Simulation summary

Si(111):H with one H per top Si, etch step (*Si)GeHF2 → *SiF + GeHF(g) (GeHF leaving), A = 1.15 nm² per surface cell; ωB97M-V//r2SCAN+rVV10 (remark: r2SCAN+rVV10 missed its lab check on barriers); activation barrier: 1.32 eV
bare Ir(111) surface, reaction BuSH → SBu* + H* (by S-H scission; BuSH = butanethiol), slab cell with a surface area of 1.02 nm²; RPBE//r2SCAN+rVV10 (remark: r2SCAN+rVV10 missed its lab check on barriers); activation barrier (from the adsorbed state): 0.35 eV; transition-state energy (relative to the separated reactants): 0.02 eV
bare TiN(100) slab, reaction Mo(NMe2)4 → C8H23MoN4* + H* (by C-H scission, on the surface's metal atoms; Mo(NMe2)4 = tetrakis(dimethylamido)molybdenum) at a full inhibitor layer of acetic acid (bound by AcOH → C2H3O2* + ½ H2; 5.6 per nm²), slab cell with a surface area of 1.78 nm²; r2SCAN+rVV10 (remark: not checked against measurements; from a constrained structure, not a true saddle; its electronic state is in doubt); activation barrier (from the adsorbed state): 3.37 eV
amorphous Al$_2$O$_3$ with 7.2 OH/nm², reaction [C6H5N]H* + Mo(NtBu)2(NMe2)2 → [C6H5N]Mo(NtBu)2(NMe2)* + HNMe2 (Mo(NtBu)2(NMe2)2 = bis(tert-butylimido)bis(dimethylamido)molybdenum) at a full inhibitor layer of aniline (bound by aniline + OH* → C6H6N* + H2O; 4.5 per nm²), less one molecule per cell,, slab cell with a surface area of 1.11 nm²; rev-vdW-DF2//r2SCAN+rVV10 (remark: not checked against measurements; crowded by its periodic images; one patch of a glass that a learned potential made; the slab has a lower form); activation barrier (from the adsorbed state): 2.85 eV
α-cristobalite SiO$_2$(101) surface with a single-silanol density of 4.9 nm⁻², reaction O-Sn(NMe2)3* + H → O-Sn(NMe2)2* + HNMe2 (ligand's removal by a hydrogen atom; following O-H* + Sn(NMe2)4 → O-Sn(NMe2)3* + HNMe2; the grafted Sn is bonded to one O of the surface), lateral cell area of 1.63 nm²; rev-vdW-DF2//r2SCAN+rVV10 (remark: not checked against measurements; a barrierless path may exist; a lower path may exist; the surface has already gained unpaired spins); activation barrier (from the adsorbed state): 0.73 eV; overall barrier (largest rise from any state to a later one, desorption included): 0.83 eV
hydrogen-passivated (2×1) reconstruction of the silicon (001) surface, outside the reaction site, reaction SiH3Cl(g) → SiH3* + Cl* (dissociative adsorption) at the two atoms of one dimer (bare Ge and bare Ge), lateral cell area of 2.36 nm²; ωB97M-V//r2SCAN+rVV10 (remark: r2SCAN+rVV10 missed its lab check on barriers); activation barrier (from the adsorbed state): 0.51 eV; transition-state energy (relative to the separated reactants): -0.02 eV; reverse barrier: 1.78 eV; overall barrier (largest rise from any state to a later one): 0.51 eV
bare amorphous HfO2, etch step NF3(g) → 2 F (each on 1 Hf) + NF (on 1 O) (NF3 breaking its N-F bond), 1.19 nm² cell; ωB97M-V//r2SCAN+rVV10 (remark: not checked against measurements; one patch of a glass that a learned potential made); activation barrier (from the adsorbed state): 0.33 eV; transition-state energy (relative to the separated reactants): -0.25 eV; reverse barrier: 4.79 eV; overall barrier (largest rise from any state to a later one): 0.33 eV
bare amorphous InGaZnO4, reaction AlMe2* → AlMe* + Me* (further dissociation; following AlMe3 → AlMe2* + Me*; the grafted Al is bonded to two O of the surface), lateral cell area of 1.16 nm²; RPBE//r2SCAN+rVV10 (remark: not checked against measurements; one patch of a glass that a learned potential made); activation barrier: 0.23 eV; reverse barrier: 1.06 eV
clean Ge(001)-(2×1) apart from the reaction site, reaction C2H5* → H* + C2H4(g) (β-hydride elimination; the group's β H atom goes to a surface Ge atom that is two bonds from its site) at the two atoms of one dimer (Ge-C2H5 and Ge-H), lateral cell area of 2.56 nm²; rev-vdW-DF2//r2SCAN+rVV10 (remark: not checked against measurements); activation barrier: 1.69 eV; reverse barrier (from the adsorbed products): 0.44 eV; overall barrier (largest rise from any state to a later one, desorption included): 1.76 eV
otherwise clean GaAs(110), reaction H* + H* → H2(g) (recombinative desorption) at two top atoms that surface each other across a trough (Ga-H and As-H), 1.35 nm² cell; RPBE//r2SCAN+rVV10 (remark: r2SCAN+rVV10 missed its lab check on barriers); activation barrier: 0.56 eV; reverse barrier (from the adsorbed products): 1.00 eV
Rh(111) clean surface, reaction AlCl3 → AlCl2* + Cl* (dissociative adsorption), lateral cell area of 0.99 nm²; r2SCAN+rVV10 (remark: this method missed its lab check on barriers; r2SCAN+rVV10's magnetism here may be an artefact); activation barrier (from the adsorbed state): 0.09 eV; transition-state energy (relative to the separated reactants): -2.41 eV; reverse barrier: 0.19 eV
Pt(111), with a quarter layer of O in fcc hollows (2×2), reaction Ru(dmbd)(CO)3 → C9H9O3Ru* + H* (dissociative adsorption; dmbd = 2,3-dimethylbutadiene), lateral cell area of 1.07 nm²; RPBE//r2SCAN+rVV10 (remark: r2SCAN+rVV10 missed its lab check on barriers; a higher saddle may lie on the way; its electronic state is in doubt); activation barrier (from the adsorbed state): 1.46 eV; transition-state energy (relative to the separated reactants): 2.36 eV; reverse barrier: 0.07 eV; overall barrier (largest rise from any state to a later one): 2.36 eV
amorphous Si$_3$N$_4$ film surface with NH$_2$ and NH site densities of 4.3 and 4.3 nm⁻², respectively, reaction N-H* + Hf(NO3)4 → N-Hf(NO3)3* + HNO3, slab cell with a surface area of 1.16 nm²; ωB97M-V//r2SCAN+rVV10 (remark: r2SCAN+rVV10 missed its lab check on barriers; crowded by its periodic images; its edge-sharing tetrahedra may be unusually reactive; one patch of a glass that a learned potential made; the slab has a lower form); activation barrier (from the adsorbed state): 1.18 eV; transition-state energy (relative to the separated reactants): -0.79 eV
bare W(110), reaction HCOOH → CHO2* + H* (by C-H scission), 1.13 nm² cell; r2SCAN+rVV10 (remark: this method missed its lab check on barriers); activation barrier (from the adsorbed state): 0.47 eV; transition-state energy (relative to the separated reactants): -1.64 eV
bare Ru(0001), reaction Ru(cymene)(chd) → Ru(cymene)* + chd* (Ru(cymene)(chd) = (1,3-cyclohexadiene)(p-cymene)ruthenium), 1.01 nm² cell; rev-vdW-DF2//r2SCAN+rVV10 (remark: r2SCAN+rVV10 missed its lab check on barriers; a higher saddle may lie on the way; crowded by its periodic images; the adsorbed molecule has a nearly broken bond); activation barrier (from the adsorbed state): 0.53 eV
hydroxylated (111) surface of bixbyite-type In$_2$O$_3$, bearing 3.4 bridging OH groups per square nanometre, reaction O-H* + O-InMe2* → (O)2InMe* + CH4 (later ligand exchange; following O-H* + InMe3 → O-InMe2* + CH4; the grafted In is bonded to one O and one OH of the surface), lateral cell area of 1.78 nm²; RPBE//r2SCAN+rVV10 (remark: r2SCAN+rVV10 missed its lab check on barriers; a lower path may exist); activation barrier: 1.30 eV; reverse barrier (from an intermediate): 0.91 eV
W native oxide, modeled as a-WO$_3$ with 4.1 OH/nm², reaction O-H* + Ru(EtCp)2 → O-Ru(EtCp)* + EtCpH (Ru(EtCp)2 = bis(ethylcyclopentadienyl)ruthenium) at a full inhibitor layer of acetic acid (bound by AcOH + OH* → C2H3O2* + H2O; 3.4 per nm²), less one molecule per cell,, slab cell with a surface area of 1.46 nm²; r2SCAN+rVV10 (remark: not checked against measurements; from a constrained structure, not a true saddle; its electronic state is in doubt; one patch of a glass that a learned potential made); activation barrier (from the adsorbed state): 1.38 eV
OH-terminated 4H-SiC(0001) (one OH per surface Si atom), etch step (*C)3Si(OH) + HF(g) + HF(g) → (*C)2SiF(OH) + *CH + HF(g) (HF breaking the Si-C back bond, with a second HF as the proton's relay), 0.98 nm² slab model; HSE06-D3(BJ)//r2SCAN+rVV10 (remark: r2SCAN+rVV10 missed its lab check on barriers; on the hexagonally stacked one of this polytype's two terraces); activation barrier (from the adsorbed state): 3.52 eV; transition-state energy (relative to the separated reactants): 2.56 eV; reverse barrier (from the adsorbed products): 1.31 eV
AlN(0001) with a mixed 3:1 NH$_2$:NH$_3$ termination, one group on every top Al atom, reaction N-H* + MoCp2H2 → N-MoH(C5H5)2* + H2 (MoCp2H2 = bis(cyclopentadienyl)dihydridomolybdenum), slab cell with a surface area of 1.00 nm²; rev-vdW-DF2//r2SCAN+rVV10 (remark: r2SCAN+rVV10 missed its lab check on barriers; a higher saddle may lie on the way; the polar slab has an unscreened field); activation barrier (from the adsorbed state): 3.57 eV; transition-state energy (relative to the separated reactants): 2.97 eV
a-HfSiO$_4$, reaction Si-O + H2O → Si-OH + H-O of one molecule with one Si-O bond, at the bond with the lowest-energy activated complex found; r2SCAN+rVV10 (remark: barely checked against measurements; a learned potential made the glass; probably about 0.2 eV too low, to judge by coupled cluster on molecules; the search is unsure in glasses with a metal; the attacked bond doesn't fully break; includes the molecule's move from another atom, where it may react more easily); activation barrier (from the molecule's lowest state beside the bond): 1.37 eV
bare NiSi(010) slab cut from the Pnma cell with b as its shortest edge, reaction aniline → C6H6N* + H* (by C-H scission), slab cell with a surface area of 1.13 nm²; RPBE//r2SCAN+rVV10 (remark: r2SCAN+rVV10 missed its lab check on barriers; the slab has a lower form); activation barrier (from the adsorbed state): 0.79 eV; transition-state energy (relative to the separated reactants): 0.47 eV
H-terminated GaN(0001)-(2×2) with N adatoms, reaction Al(CH3)3(g) + H* → Al(CH3)2* + CH4(g) (exchange with a surface group; the molecule's C atom bonds to the surface group's H atom, and the rest of the molecule stays on the surface) at a surface N adatom, lateral cell area of 1.05 nm²; r2SCAN+rVV10 (remark: not checked against measurements; a lower path may exist); activation barrier (from the adsorbed state): 0.94 eV; transition-state energy (relative to the separated reactants): -0.10 eV; reverse barrier (from the adsorbed products): 1.45 eV; overall barrier (largest rise from any state to a later one, desorption included): 0.94 eV
hydrogen-passivated (2×1) reconstruction of the silicon (001) surface, outside the reaction site, reaction Si2H6(g) → SiH3* + SiH3* (dissociative adsorption; SiH3 goes to the P atom and SiH3 to the Si atom) at the two atoms of one dimer (bare Si and bare P), lateral cell area of 2.36 nm²; r2SCAN+rVV10 (remark: this method missed its lab check on barriers); activation barrier (from the adsorbed state): 0.50 eV; transition-state energy (relative to the separated reactants): 0.10 eV; reverse barrier: 0.99 eV; overall barrier (largest rise from any state to a later one): 0.50 eV
amorphous Ta$_2$O$_5$ with 4.7 OH/nm², reaction O-H* + Mo(NMe2)4 → O-Mo(NMe2)3* + HNMe2 (with further changes of bonds; Mo(NMe2)4 = tetrakis(dimethylamido)molybdenum), slab cell with a surface area of 1.27 nm²; rev-vdW-DF2//r2SCAN+rVV10 (remark: r2SCAN+rVV10 missed its lab check on barriers; a spin crossing wasn't calculated; one patch of a glass that a learned potential made; the path was followed in a higher electronic state; the slab has a lower form); activation barrier (from the adsorbed state): 0.95 eV; transition-state energy (relative to the separated reactants): -0.44 eV